Simulation summary

r²SCAN run on TaMo3Ge4Si4 [Pm], neutral Si vacancy (next to 2 Ge, 2 Mo, 2 Si and 2 Ta), 24-atom cell finished: electronic density of states near the Fermi level (within about 0.4 eV) = 0.370 states/eV per atom